First-principles data

Crystal, Symmetry, Functional, Magnetic moment per atom [μ_B/atom]
MgZnTi2O6, R-3, r²SCAN, 0.0
EuSi(PO4)2, C2/m, HSE06, 0.6
RbCl3, Pm-3n, r²SCAN, 0.0
HfIrSn, F-43m, PBEsol, 0.0
Cs2NaWCl6, Fm-3m, r2SCAN+rVV10, 0.0
Na2LaGdTe4, Cccm, r2SCAN+rVV10, 0.0
LiBaBr3, P63/m, HSEsol, 0.0
Ru2SiAs, P21/m, r²SCAN, 0.0